CsRbSnI6 (F-43m, No. 216), Fe_Sn center, 1 in 4; TPSSh (remark: doubtful); M_tot per cell 3.995 μ_B
HgTl2SnI4 (C2/m), Mg substituting for Tl, 25% Mg; r²SCAN (remark: doubtful: the cells may differ in a second way, such as a distortion that only some of them made, so their differences needn't come from the stated change); M_tot per cell 1 μ_B; highest spin magnetic moment among all atomic sites 0.338 μ_B
InCu3Ga4O8 (Pmm2, No. 25), V_Ga[0] center (site 1 of 2), 32-atom cell; EV93 (remark: doubtful); M_tot per cell 0.308 μ_B; highest spin magnetic moment among all atomic sites 0.088 μ_B
K4RhO5 (I4), Fe substituting for Rh, 1 in 4; HSE (remark: doubtful: two programs disagree under PBEsol); M_tot per cell 13 μ_B
Ag4CdGe2S7 (Cc, No. 9), Ni_Ag center (site 4 of 4), 1 in 8; r²SCAN; M_tot per cell 1 μ_B; highest spin magnetic moment among all atomic sites 0.897 μ_B
CoAsO4 (Imma, No. 74), Mo_As center, 1 in 4; r2SCAN+rVV10; M_tot per cell 1 μ_B; highest spin magnetic moment among all atomic sites 0.586 μ_B
Mn2CoAl (F-43m, No. 216), In_Al center, 1 in 8; GGA-PBEsol (remark: doubtful); M_tot per cell 16 μ_B; highest spin magnetic moment among all atomic sites 2.518 μ_B
W5Mo7 (C2/m, No. 12), Mn_W center (next to 6 Mo and 2 W), 1 in 15; GGA-PBEsol (remark: doubtful); M_tot per cell 2.012 μ_B
silver aluminium sulfide (P3m1, No. 156), Ru_Ag center, 1 in 9; GGA-PBEsol; M_tot per cell 3 μ_B; highest spin magnetic moment among all atomic sites 1.648 μ_B
KCrSeTe (R3m), neutral Se vacancy, 28-atom cell; GGA-PBEsol; M_tot per cell 23 μ_B; highest spin magnetic moment among all atomic sites 3.308 μ_B
InN (F-43m), W substituting for In, 1 in 27; DFT-LDA (remark: doubtful); M_tot per cell 0.001 μ_B; highest spin magnetic moment among all atomic sites 0.000 μ_B
VRh3 (Pm-3m, No. 221), Cr_V center, 1 in 8; r²SCAN (remark: doubtful); M_tot per cell 2.303 μ_B
Sr3V2O8 (R-3m), Ti substituting for Sr (10-fold site), 1 in 6; r2SCAN+rVV10; M_tot per cell 2 μ_B; highest spin magnetic moment among all atomic sites 1.347 μ_B
CaC2-type barium peroxide, Al_O center, 1 in 32; WC; M_tot per cell 0.919 μ_B; highest spin magnetic moment among all atomic sites 0.026 μ_B
Cs3IrF6 (C2/m, No. 12), V_Cs[0] center (9-fold site), 30-atom cell; HSE03 (remark: doubtful); M_tot per cell 0.291 μ_B
K3PdH5 (P4/mbm, No. 127), Sr_K center (10-fold site), 1 in 12; GGA-PBEsol (remark: doubtful: the moment doesn't fit the electron count, so bands are partly filled on this k-mesh); M_tot per cell 0.549 μ_B; highest spin magnetic moment among all atomic sites 0.023 μ_B
Ca2CrTaO6 (C2/m, No. 12), Pb_Cr center, 1 in 4; r2SCAN+rVV10 (remark: not the ground state; doubtful: the moment doesn't fit the electron count, so bands are partly filled on this k-mesh); M_tot per cell 9.111 μ_B; highest spin magnetic moment among all atomic sites 2.529 μ_B
lithium peroxide (P4_2/mnm, No. 136), Mg_Li center, 1 in 16; GGA-PBEsol; M_tot per cell 1 μ_B; highest spin magnetic moment among all atomic sites 0.387 μ_B
KMgCuS2 (P-1, No. 2), P_S center, 1 in 12; DFT-LDA; M_tot per cell 1 μ_B; highest spin magnetic moment among all atomic sites 0.376 μ_B
Na2MnGeO4 (Pc, No. 7), V_Mn[0] center, 32-atom cell; r2SCAN+rVV10; M_tot per cell 13 μ_B; highest spin magnetic moment among all atomic sites 4.170 μ_B
alpha-gallium(III) oxide (R-3c, No. 167), Hg_Ga center, 1 in 16; r2SCAN+rVV10; M_tot per cell 1 μ_B; highest spin magnetic moment among all atomic sites 0.190 μ_B
Ca3Ga2O6 (I4/mmm, No. 139), N_O center (2-fold site), 16.7% N; r²SCAN; M_tot per cell 1 μ_B; highest spin magnetic moment among all atomic sites 0.705 μ_B
fergusonite yttrium tantalate (C2/c, No. 15), Sr_Y center, 1 in 4; TASK; M_tot per cell 0.996 μ_B; highest spin magnetic moment among all atomic sites 0.126 μ_B
Ga3Al2N2P3 (Cm, No. 8), V_Ga[0] center (site 1 of 3), 30-atom cell; mTASK; M_tot per cell 1 μ_B; highest spin magnetic moment among all atomic sites 0.356 μ_B